Computed values

ordered Zr$_{0.5}$Ti$_{0.5}$S$_2$ (P4/nbm, No. 125), initial space group P4/nbm | PET-OMat-S (machine-learned potential) | formation energy per atom -1.18 eV atom⁻¹
HgCd$_5$S$_3$Te$_3$ (P3m1, No. 156) | DFT (LDA) | formation energy per atom -0.39 eV atom⁻¹